Computed values

formula & space group & case & functional & remark & result \\
\hline
HZO & #7 & Rh atom occupying a Hf lattice site (Rh_Hf), overall spin moment 1 μB when the defect charge is -2, 0 μB when it is -3, metastable arrangement when it is -2 & hybrid DFT (HSE06) & such values missed their lab check & Franck–Condon relaxation energy in charge state -2 after a vertical transition from charge state -3 1.16 eV; Huang–Rhys factor in charge state -2, starting from the geometry of charge state -3 34; effective vibrational quantum ħΩ at charge -2 along the generalized coordinate Q between charge states -2 and -3 29 meV; Franck–Condon relaxation energy in charge state -3 after a vertical transition from charge state -2 1.18 eV; Huang–Rhys factor in charge state -3, starting from the geometry of charge state -2 36; effective vibrational quantum ħΩ at charge -3 along the generalized coordinate Q between charge states -2 and -3 27 meV \\
zinc-blende gallium(III) arsenide & - & vacancy-H pair (V_As–H_i), μ_tot(q = +1) = 1 μB, μ_tot(q = 0) = 0 μB & DFT (r2SCAN) & one charge is never the lowest (negative U); from an extrapolated curve; such values missed their lab check & Franck–Condon relaxation energy in charge state +1 after a vertical transition from charge state 0 0.59 eV \\
carbon & #227 & O–vacancy pair (O_C–V_C), μ_tot(q = -1) = 3 μB, μ_tot(q = -2) = 2 μB & DD-r²SCAN & the spin is unsure; a lower electronic state was found; such values missed their lab check & Franck–Condon relaxation energy in charge state -1 after a vertical transition from charge state -2 0.28 eV; Huang–Rhys factor in charge state -1, starting from the geometry of charge state -2 4.0; effective vibrational quantum ħΩ at charge -1 along the generalized coordinate Q between charge states -1 and -2 69 meV; Franck–Condon relaxation energy in charge state -2 after a vertical transition from charge state -1 0.27 eV; Huang–Rhys factor in charge state -2, starting from the geometry of charge state -1 3.9; effective vibrational quantum ħΩ at charge -2 along the generalized coordinate Q between charge states -1 and -2 68 meV \\
monoclinic zirconium oxide & - & Bi atom occupying a Zr lattice site (Bi_Zr), μ_tot(q = +1) = 0 μB, μ_tot(q = 0) = 1 μB & DFT (r2SCAN) & one charge is never the lowest (negative U); such values missed their lab check & Franck–Condon relaxation energy in charge state +1 after a vertical transition from charge state 0 0.89 eV; Huang–Rhys factor in charge state +1, starting from the geometry of charge state 0 15; effective vibrational quantum ħΩ at charge +1 along the generalized coordinate Q between charge states +1 and 0 54 meV; Franck–Condon relaxation energy in charge state 0 after a vertical transition from charge state +1 0.99 eV; Huang–Rhys factor in charge state 0, starting from the geometry of charge state +1 17; effective vibrational quantum ħΩ at charge 0 along the generalized coordinate Q between charge states +1 and 0 52 meV \\
HfSiO4 & I41/amd & Sb on Hf's site, net spin 1 μB at charge -4 and 0 μB at charge -5 & DD-r²SCAN & one charge is never the lowest (negative U); it has rearranged away from the named sites; an unsure charge correction; such values missed their lab check & Franck–Condon relaxation energy in charge state -4 after a vertical transition from charge state -5 1.29 eV; Huang–Rhys factor in charge state -4, starting from the geometry of charge state -5 36; effective vibrational quantum ħΩ at charge -4 along the generalized coordinate Q between charge states -4 and -5 30 meV; Franck–Condon relaxation energy in charge state -5 after a vertical transition from charge state -4 1.28 eV; Huang–Rhys factor in charge state -5, starting from the geometry of charge state -4 35; effective vibrational quantum ħΩ at charge -5 along the generalized coordinate Q between charge states -4 and -5 31 meV \\
monoclinic hafnium dioxide & - & Si-vacancy pair (Si_Hf–V_O), O site with Hf coordination number 3 and average bond distance 2.08 Å, supercell moment 0 μB for charge -2, 1 μB for charge -3, metastable atomic arrangement for charge -3 & hybrid DFT (HSE06) & it has rearranged away from the named sites; one charge is never the lowest (negative U); from an extrapolated curve; such values missed their lab check & Franck–Condon relaxation energy in charge state -3 after a vertical transition from charge state -2 0.90 eV; Huang–Rhys factor in charge state -3, starting from the geometry of charge state -2 35 \\
silicon-I & - & Bi-C pair (Bi_Si–C_i), overall spin moment 0 μB when the defect charge is +1, 1 μB when it is 0, metastable arrangement when it is 0 & DD-r²SCAN & such values missed their lab check & Franck–Condon relaxation energy in charge state +1 after a vertical transition from charge state 0 0.14 eV; Huang–Rhys factor in charge state +1, starting from the geometry of charge state 0 6.7; effective vibrational quantum ħΩ at charge +1 along the generalized coordinate Q between charge states +1 and 0 21 meV; Franck–Condon relaxation energy in charge state 0 after a vertical transition from charge state +1 0.11 eV; Huang–Rhys factor in charge state 0, starting from the geometry of charge state +1 4.9; effective vibrational quantum ħΩ at charge 0 along the generalized coordinate Q between charge states +1 and 0 23 meV \\
3C-silicon carbide & - & Rh atom occupying a Si lattice site (Rh_Si), μ_tot(q = +1) = 0 μB, μ_tot(q = 0) = 1 μB & HISS & such values missed their lab check & Franck–Condon relaxation energy in charge state +1 after a vertical transition from charge state 0 0.34 eV; Huang–Rhys factor in charge state +1, starting from the geometry of charge state 0 4.9; effective vibrational quantum ħΩ at charge +1 along the generalized coordinate Q between charge states +1 and 0 61 meV; Franck–Condon relaxation energy in charge state 0 after a vertical transition from charge state +1 0.35 eV; Huang–Rhys factor in charge state 0, starting from the geometry of charge state +1 4.9; effective vibrational quantum ħΩ at charge 0 along the generalized coordinate Q between charge states +1 and 0 63 meV \\
bixbyite In2O3 & Ia-3 & Y on In's site, on the In site with 6 O neighbours at a mean 2.19 Å, net spin 1 μB at charge +1 and 0 μB at charge 0 & HISS & from an extrapolated curve; such values missed their lab check & Franck–Condon relaxation energy in charge state +1 after a vertical transition from charge state 0 1.07 eV; Huang–Rhys factor in charge state +1, starting from the geometry of charge state 0 35 \\
rutile titania & - & Pd atom occupying a Ti lattice site (Pd_Ti), μ_tot(q = 0) = 0 μB, μ_tot(q = -1) = 1 μB & hybrid DFT (HSE06) & depends on the cell's size; such values missed their lab check & Franck–Condon relaxation energy in charge state 0 after a vertical transition from charge state -1 1.00 eV; Huang–Rhys factor in charge state 0, starting from the geometry of charge state -1 20; effective vibrational quantum ħΩ at charge 0 along the generalized coordinate Q between charge states 0 and -1 44 meV; Franck–Condon relaxation energy in charge state -1 after a vertical transition from charge state 0 0.95 eV; Huang–Rhys factor in charge state -1, starting from the geometry of charge state 0 19; effective vibrational quantum ħΩ at charge -1 along the generalized coordinate Q between charge states 0 and -1 43 meV \\
rhombohedral LaAlO3 & R-3c & N on O's site, net spin 1 μB at charge 0 and 0 μB at charge -1 & hybrid DFT (HSE06) & such values missed their lab check & Franck–Condon relaxation energy in charge state 0 after a vertical transition from charge state -1 1.01 eV; Huang–Rhys factor in charge state 0, starting from the geometry of charge state -1 27; effective vibrational quantum ħΩ at charge 0 along the generalized coordinate Q between charge states 0 and -1 30 meV; Franck–Condon relaxation energy in charge state -1 after a vertical transition from charge state 0 1.08 eV; Huang–Rhys factor in charge state -1, starting from the geometry of charge state 0 29; effective vibrational quantum ħΩ at charge -1 along the generalized coordinate Q between charge states 0 and -1 31 meV \\
alpha-quartz silicon dioxide & - & Mg-Li pair (Mg_Si–Li_i), μ_tot(q = +1) = 2 μB, μ_tot(q = 0) = 1 μB & HISS & the spin is unsure; such values missed their lab check & Franck–Condon relaxation energy in charge state +1 after a vertical transition from charge state 0 1.45 eV; Huang–Rhys factor in charge state +1, starting from the geometry of charge state 0 28; effective vibrational quantum ħΩ at charge +1 along the generalized coordinate Q between charge states +1 and 0 44 meV; Franck–Condon relaxation energy in charge state 0 after a vertical transition from charge state +1 1.59 eV; Huang–Rhys factor in charge state 0, starting from the geometry of charge state +1 27; effective vibrational quantum ħΩ at charge 0 along the generalized coordinate Q between charge states +1 and 0 52 meV \\